Calculated properties

compound & system & theory & remark & result \\
\hline
Cl-terminated monoclinic HfO$_{2}$($\bar{1}$11) (2.3 terminal and 6.9 bridging Cl nm⁻²) & reaction Cl* + aniline → NHPh* + HCl, surface cell area 1.31 nm², p = 10 Pa & transition-state theory on optB88-vdW//r2SCAN+rVV10 & r2SCAN+rVV10 missed its lab check on sticking probabilities; a lower path may exist; includes the strain of a crowded layer; the saddle may be that of another motion & log10 of the net rate per site in s⁻¹ at 150 °C, for this reaction in the absence of competing ones -11.8; log10 of the net rate per site in s⁻¹ at 250 °C, for this reaction in the absence of competing ones -9.9; log10 of the net rate per site in s⁻¹ at 350 °C, for this reaction in the absence of competing ones -8.5; log10 of the net rate per site in s⁻¹ at 450 °C, for this reaction in the absence of competing ones -7.6 \\
W(110), with half a layer of O in threefold hollows (2×1) & reaction Hf(NMe2)4 → C8H23HfN4* + H* (by C-H scission, on the surface's metal atoms; Hf(NMe2)4 = tetrakis(dimethylamido)hafnium) at a full inhibitor layer of butanethiol (bound by BuSH → C4H9S* + ½ H2; 5.3 per nm²), 1.70 nm² cell, gas at 10 Pa & transition-state theory on r2SCAN+rVV10 & not checked against measurements; from a constrained structure, not a true saddle; with estimated vibrations & Arrhenius activation energy referenced to the adsorbed state at 250 °C 3.84 eV; log10(ν / s⁻¹) of the reaction out of the adsorbed state at 250 °C 8.1; log10 of the first-order rate constant for reaction of the adsorbed species, in s⁻¹, at 250 °C -28.8; log10 of the probability of reaction per gas-surface collision at 250 °C -42.8 \\
TiN (100), bare & Mo(CO)6 adsorbed on a full inhibitor layer of iodoethane (bound by EtI → C2H5* + I*; 1.7 per nm²), surface cell area 1.78 nm², p = 10 Pa & transition-state theory on r2SCAN+rVV10 & not checked against measurements; its electronic state is in doubt; with estimated vibrations & common logarithm of the fraction of sites occupied by the intact molecule at equilibrium at 250 °C, disregarding reactions -1.3 \\
SiOCH, modeled as methylated amorphous SiO$_{2}$ with 2.8 Si-CH$_{3}$ and 1.4 OH per nm² & reaction O-H* + AlH3(NMe3) → O-AlH2(NMe3)* + H2 (AlH3(NMe3) = trihydrido(trimethylamine)aluminium) at a full inhibitor layer of (dimethylamino)trimethylsilane (bound by SiMe3(NMe2) + H* → SiC3H9* + C2H7N; 0.7 per nm²), surface cell area 1.45 nm², p = 10 Pa & transition-state theory on HSE06-D3(BJ)//r2SCAN+rVV10 & not checked against measurements; one patch of a glass that a learned potential made; the slab may have a lower form; with estimated vibrations & log10 of the first-order rate constant for reaction of the adsorbed species, in s⁻¹, at 250 °C -2.1 \\